- wolframite-type scandium orthotantalate, potassium-on-scandium substitution (KSc), site fraction 1/8: DFT-PBEsol total magnetic moment per cell 2 μB, maximum site-projected spin moment 0.414 μB
- Rb3PoH (R-3m), neutral rubidium interstitial (Rb_i), 35-atom supercell: DSH (remark: doubtful) total magnetic moment per cell 1 μB
- angelellite (Fe4As2O11), neutral iron monovacancy (VFe) (site 2 of 2), 34-atom supercell: BEEF-vdW (remark: not the ground state) total magnetic moment per cell 32 μB, maximum site-projected spin moment 4.027 μB
- rubidium nickel tribromide (P6_3/mmc), neutral fluorine interstitial (F_i), 30-atom supercell: r2SCAN+rVV10 (remark: not the ground state) total magnetic moment per cell 11 μB, maximum site-projected spin moment 1.526 μB
- NiCdC2O6 (R-3), lithium-on-nickel substitution (LiNi), site fraction 1/7: DFT-HSE06 total magnetic moment per cell 11 μB, maximum site-projected spin moment 1.727 μB
- In7P2Sb5 (Cm), neutral antisite indium on the antimony sublattice (InSb) (site 4 of 5), 42-atom supercell: DFT-r2SCAN (remark: doubtful: the moment doesn't fit the electron count, so bands are partly filled on this k-mesh) total magnetic moment per cell 0.759 μB, maximum site-projected spin moment 0.080 μB
- SrH2O2 (Pnma), potassium-on-strontium substitution (KSr), site fraction 1/8: DFT-PBEsol total magnetic moment per cell 0.986 μB, maximum site-projected spin moment 0.086 μB
- Ga2Fe6N (P4/mmm), manganese-on-iron substitution (MnFe) (12-fold site), site fraction 1/24: DFT-HSE06 total magnetic moment per cell 64.21 μB, maximum site-projected spin moment 3.719 μB
- BaLi2SiSSe3 (Cm), arsenic-on-sulfur substitution (AsS), site fraction 1/8: DFT-r2SCAN total magnetic moment per cell 1 μB, maximum site-projected spin moment 0.341 μB
- trigonal caesium antimony chloride (P-3m1), cadmium-on-antimony substitution (CdSb), doped with 25% cadmium: DFT-PBEsol (remark: doubtful) total magnetic moment per cell 0.312 μB, maximum site-projected spin moment 0.027 μB
- AlScN2 (P4mm), neutral aluminum monovacancy (VAl) (site 1 of 3), 48-atom supercell: DFT-PBEsol (remark: doubtful: the moment doesn't fit the electron count, so bands are partly filled on this k-mesh) total magnetic moment per cell 0.841 μB, maximum site-projected spin moment 0.094 μB
- MgLi2I4 (Cmmm), tellurium-on-iodine substitution (TeI) (5-fold site), site fraction 1/16: DFT-PBEsol total magnetic moment per cell 1 μB, maximum site-projected spin moment 0.415 μB
- KGaPo2 (I4/mcm), Pb substituting for Ga, 1 in 8: DFT (LDA) (remark: doubtful) total magnetic moment per cell 0.333 μB, maximum site-projected spin moment 0.050 μB
- Cu2Mg2Ba3Sb4 (P-3m1), lanthanum-on-barium substitution (LaBa) (12-fold site), site fraction 1/12: DSH (remark: doubtful) total magnetic moment per cell 0.500 μB, maximum site-projected spin moment 0.076 μB
- CrNa2KO4 (I-42m), strontium-on-potassium substitution (SrK), site fraction 1/4: DFT-HSE06 total magnetic moment per cell 5 μB, maximum site-projected spin moment 1.456 μB
- Sr2AlNbO6 (I4/m), As substituting for O (site 1 of 2), 1 in 24: MGGAC total magnetic moment per cell 1.018 μB, maximum site-projected spin moment 0.374 μB